(001)-oriented polar orthorhombic Hf₀.₅Zr₀.₅O₂ (space group Pca2_1) between short-circuited titanium-terminated TiN(111) electrodes (8 cation planes thick, ordered alloy, rock-salt TiN strained to fit the film, abrupt single-domain model, polarization counted from cubic fluorite, polarized from bottom to top, with one O vacancy between cation planes 6 and 7 from the bottom, on a site that is fourfold in the bulk, one per 79 Å², neutral cell) was studied in PBEsol on r2SCAN+rVV10 geometries (remark: not checked against measurements; the film became distorted at an interface), where its vacancy formation energy E_f (O₂ reference at 0 K, no correction) equals 5.80 eV. a ferroelectric Pca2_1 Hf₀.₅Zr₀.₅O₂(001) film sandwiched between Pt(110) electrodes under short-circuit conditions (8 cation planes thick, ordered alloy, fcc Pt strained to fit the film, abrupt single-domain model, polarization counted from cubic fluorite, polarized from bottom to top, with one O vacancy in the outermost layer at the bottom interface, one per 79 Å², neutral cell) was studied in RPBE on r2SCAN+rVV10 geometries (remark: not checked against measurements; the electrode is strained by up to 5.7%; an electrode reconstructed), where its vacancy formation energy E_f (O₂ reference at 0 K, no correction) equals 1.88 eV. a ferroelectric Pca2_1 Hf₀.₅Zr₀.₅O₂(001) film sandwiched between Mo(110) electrodes under short-circuit conditions (8 cation planes thick, ordered alloy, bcc Mo strained to fit the film, abrupt single-domain model, polarization counted from cubic fluorite, polarized from bottom to top, with one O vacancy between cation planes 7 and 8 from the bottom, on a site that is fourfold in the bulk, one per 79 Å², neutral cell) was studied in PBEsol with a finer k-mesh on r2SCAN+rVV10 geometries (remark: not checked against measurements), where its vacancy formation energy E_f (O₂ reference at 0 K, no correction) equals 5.54 eV. Within PBEsol with a finer k-mesh on r2SCAN+rVV10 geometries, a polar o-phase (Pca21) Hf₀.₅Zr₀.₅O₂ (111) layer between two grounded Rh (111) contacts (6 cation planes thick, ordered alloy, fcc Rh strained to fit the film, abrupt single-domain model, polarization counted from cubic fluorite, polarized from bottom to top, with one O vacancy in the outermost layer at the bottom interface, one per 45 Å², neutral cell) (remark: not checked against measurements) is found to have a vacancy formation energy E_f (O₂ reference at 0 K, no correction) of 2.80 eV. a shorted capacitor of polar (Pca21) Hf0.5Zr0.5O2 (111) between Ru(0001) electrodes (6 cation planes thick, ordered alloy, hcp Ru strained to fit the film, abrupt single-domain model, polarization counted from cubic fluorite, polarized from bottom to top, with one O vacancy in the outermost layer at the bottom interface, one per 45 Å², neutral cell) was studied in r2SCAN+rVV10 (remark: not checked against measurements), where its vacancy formation energy E_f (O₂ reference at 0 K, no correction) equals 3.84 eV, its electrons transferred from defect to bottom-electrode atoms (Bader) equals 0.86 and its number of electrons donated by the defect to the top electrode's own atoms (Bader analysis) equals 0.02. a short-circuited MoSi₂(001)/Hf₀.₅Zr₀.₅O₂(001)/MoSi₂(001) capacitor with a ferroelectric Pca2_1 film and Si-terminated electrodes (8 cation planes thick, ordered alloy, tetragonal MoSi2 strained to fit the film, abrupt single-domain model, polarization counted from cubic fluorite, polarized from bottom to top, with one O vacancy in the outermost layer at the bottom interface, one per 53 Å², neutral cell) was studied in spin-polarized r2SCAN+rVV10 on geometries relaxed without spin (remark: not checked against measurements), where its vacancy formation energy E_f (O₂ reference at 0 K, no correction) equals 4.23 eV. Within PBEsol on r2SCAN+rVV10 geometries, a shorted MFM stack of RuAl(110)/o-Hf₀.₅Zr₀.₅O₂(001) (Pca21)/RuAl(110) (8 cation planes thick, ordered alloy, CsCl-type RuAl strained to fit the film, abrupt single-domain model, polarization counted from cubic fluorite, polarized from bottom to top, with one O vacancy in the outermost layer at the top interface, one per 79 Å², neutral cell) (remark: not checked against measurements) is found to have a vacancy formation energy E_f (O₂ reference at 0 K, no correction) of 3.63 eV.